Computed values

crystal	case	theory	remark	result
NH4⁺-assisted Si–O cleavage by aqueous HF2⁻ in the Si(OSiH3)2(OH)-OH model of SiO2	microsolvated by 3 additional H2O, c(preassociated etchant) = 1 mol/L, associative path	ωB97M-V/C-PCM//B3LYP-D4	this method missed its lab check	Gibbs energy of the third transition state relative to the separated reactants (Si-O breaks, 25 °C) 36.0 kJ/mol; Gibbs energy of the product complex relative to the separated reactants (25 °C) 17.9 kJ/mol
aqueous cleavage of the Si-Si bond of Si(OH)-Si at a corner of a ten-atom cage cut from silicon and capped with H, as on a (111) face (a cluster model of silicon) by water (helped by H3PO4)	associative attack at 1 molar etchant, with 3 more water molecules included explicitly	r2SCAN-D4/SMD//B3LYP-D4	this method missed its lab check; in ωB97M-V/SMD it lies below a neighboring minimum, so is no barrier from that side	Gibbs energy of the third transition state relative to the separated reactants (2 H transfers, 25 °C) 82.5 kJ/mol